{"compound": "an extra Cu atom in amorphous SiOₓ with x = 1.5", "system": "charge -1, Fermi level at mid-gap, mean over cells' lowest sites", "method": "r2SCAN meta-GGA", "remark": "not checked against measurements; the glass is a bond-switching model; the glass settled further in some cells", "dissolution energy relative to bulk Cu [eV]": 2.83, "E_sol (ref. free Cu atom) [eV]": -1.07}
{"compound": "surface reaction CH2C(C)CC(CH)CH2* + O* ⟶ CH2C(C)CC(CH)CH* + OH* on the Ru(10-15) slab", "method": "rev-vdW-DF2", "remark": "not checked against measurements", "reaction energy for separately adsorbed reactants and products [eV]": 0.83}
{"compound": "gamma-TiH", "space_group": "P42/mmc", "method": "RPBE//rev-vdW-DF2", "remark": "not checked against measurements", "ΔH_f [eV atom⁻¹]": -0.30}
{"compound": "CoH(PF3)3 adsorbed on the Si-terminated CoSi2(111) surface", "method": "rev-vdW-DF2", "total net Bader charge summed over the adsorbate atoms [e]": -0.39, "ΔΦ_ads at an area of 1.49 nm² per adsorbate [eV]": 0.18, "highest harmonic vibrational frequency of the adsorbate [cm-1]": 1167}
{"compound": "polar orthorhombic (Pca2_1) ZrO2, La on 6.25% of cation sites, Ge on 3.12% of cation sites, compensating O vacancies on 1.56% of O sites", "system": "unstressed, one Zr29La2GeO63 SQS, uniform polarization inversion, SA-type oxygen displacement across the cation planes, Pbcm structure on the path", "method": "HSE06 on r2SCAN+rVV10 geometries", "calculated energy gap (at the transition state) [eV]": 4.91}
{"compound": "rearranged fluorinated monoclinic ZrO2(-111) with surface F, after 2-for-1 replacement of oxygen by fluorine (0.8 O replaced per nm²)", "system": "removal of one surface atom as ZrF4(g), surface area of 1.33 nm² per cell", "method": "RPBE//r2SCAN+rVV10", "remark": "not checked against measurements; a rebuilt layer, which a real surface needn't reach; an upper bound", "lowest removal energy found among the sites, with any ligands supplied by the surface [eV]": 0.14}
{"compound": "reaction AlH(Me-amd)* → Al(Me-amd)* + H* on Rh(111)", "system": "Me-amd: N,N'-dimethylacetamidinate", "method": "optB88-vdW//rev-vdW-DF2", "remark": "the same calculation in rev-vdW-DF2 missed its lab check", "barrier height from the adsorbed reactant to the transition state [eV]": 0.07}
{"compound": "SiO2 over Si3N4 (model #2)", "system": "N atom (bonded to 3 Si at 1.71 to 1.78 Å; 1.8 Å from the defect's centre; 0.6 Å into the amorphous Si3N4 from the interface) at a Si dangling bond (backed by three N) (charge 0; spin moment 1 μB; 2.3 Å into the amorphous Si3N4 from the interface) in a stack", "method": "HSE06 hybrid DFT", "remark": "one small model of the interface", "ground-state intrinsic atomic orbital (IAO) charge on the nitrogen atom [e]": -1.12}
{"compound": "O_Si in ZrSi2(021) (Si termination, depth 0.4 Å)", "system": "axes c < a < b, O relaxes off the site", "method": "rev-vdW-DF2", "O height above the topmost atoms of the clean surface [Å]": 0.12, "deviation of the oxygen atom from the regular lattice position [Å]": 2.24, "shortest d(O–Si) [Å]": 1.73, "Bader charge on O [e]": -1.45, "largest host-lattice atomic displacement u_max [Å]": 0.11}
{"compound": "HCl on hydroxylated β-Ga2O3(010) with 5.8 μ1-OH and 5.8 bridging OH per nm²", "system": "coverage 0.73 per nm², reacted: split into Cl (on Ga) and H (on O), 1 Cl-H bond opened", "method": "rev-vdW-DF2//r2SCAN+rVV10", "remark": "not checked against measurements; other products may be lower", "reaction energy for chemisorption from the gas, with reaction at the surface (negative = exothermic) [eV]": -1.25}
{"compound": "the aqueous reaction SiF2(NH2)(N(SiH3)2) + H2O → SiF2(OH)(NH2) + SiH3(NHSiH3)", "system": "undissociated molecules at 1 mol/L in pure water, no explicit solvent", "method": "DLPNO-CCSD(T)/CBS//B3LYP-D4 plus ωB97M-V/SMD solvation", "remark": "checked against only a few measurements", "reaction free energy at 25 °C [kJ/mol]": -40.6}
{"compound": "amorphous In2O3", "system": "In atom (bonded to 5 O; 4.00 Å from the defect) at an O vacancy (charge +2; the missing O was bonded to 3 In; nearest metals In at 2.5 Å, In at 2.9 Å, In at 3.2 Å, In at 3.6 Å and In at 3.8 Å)", "method": "r2SCAN meta-GGA", "remark": "not checked against measurements; a learned potential made the glass; includes a lasting rearrangement of the glass; without the cell's charged background, about 0.2 eV higher per unit of positive charge; with the core hole its sign may differ", "initial-state In 1s core-level binding energy shift relative to the In average in the defect-free film [eV]": 0.27, "initial-state contribution to the In 1s binding energy shift, referenced to the same atom with no defect present [eV]": 0.02}
{"compound": "pseudomorphic Hf film on monolayer WSe2", "method": "r2SCAN+rVV10", "remark": "this method missed its lab check on wetting", "formation energy per atom of monolayer 1 relative to the unstrained bulk metal (negative = wetting) [eV]": 1.75, "layer-resolved formation energy per atom, ML 2, relative to unstrained bulk metal [eV]": -0.35, "layer-resolved formation energy per atom, ML 3, relative to unstrained bulk metal [eV]": 0.18, "surface energy change Δγ at 1 ML, with the film metal referenced to its bulk [J m⁻²]": 2.97, "binding energy per atom of the first monolayer relative to free atoms (positive = bound) [eV]": 4.94}
{"compound": "the gas-phase silylation RhCl(CO)2 + Si2H6 → Rh(SiH3)(CO)2 + SiH3Cl", "method": "PW6B95-D3(BJ)//ωB97X-D3(BJ)", "remark": "not checked against measurements", "enthalpy change from reactants to products at 298 K [kJ/mol]": -62.2}
{"compound": "diamond-cubic germanium", "system": "pair made of S on a lattice site and N on a lattice site, at the measured lattice, charge +1, C3v symmetry, local vibrational mode: the only one, 2-fold degenerate", "method": "r2SCAN meta-GGA", "vibrational frequency in the harmonic approximation [cm-1]": 573, "vibrational wavenumber in the harmonic approximation using a cell with 64 sites and a single k point [cm-1]": 585, "harmonic vibrational frequency with the defect's ¹⁴N replaced by ¹⁵N [cm-1]": 555}
{"compound": "(111)-oriented polar orthorhombic Hf0.5Zr0.5O2 (space group Pca2_1) between short-circuited (0001)-oriented ruthenium electrodes", "system": "6 cation planes thick, ordered alloy, hcp Ru strained to fit the film, abrupt single-domain model, polarization counted from cubic fluorite, with 1/2 O removed for each outermost cation at its top interface, polarized toward the top interface", "method": "LDA on r2SCAN+rVV10 geometries", "remark": "not checked against measurements", "Δ(E_CBM − E_F) at the top interface relative to the stoichiometric termination [eV]": -0.40}